Computed values

Compound  Case  Functional  Remark  ⁷¹Ga quadrupole coupling constant (C_Q) [MHz]
melt-quenched amorphous InGaZnO$_{4}$ (quench rate 270 K/ps)  Ga atom (bonded to 4 O; 3.08 Å from the defect) (the lower in coupling of 2 such) at an O vacancy holding two H (charge 0; as two H on metals; the missing O was bonded to 2 In and 2 Ga; nearest metals Ga at 1.8 Å, In at 2.1 Å, Ga at 2.4 Å, In at 2.5 Å and In at 3.6 Å)  HSE06 on r2SCAN geometries  such values missed their lab check; a learned potential made the glass  15.1